Computed values

AM05 run on orthorhombic ordered W0.5Mo0.5Co (Cmmm, orthorhombic) finished: volume = 12.5 Å³/atom